{"compound": "YIn3N4", "space_group": "Cmmm", "method": "PET-MAD-S 1.6 (machine-learned potential)", "energy of formation [eV/atom]": -0.47}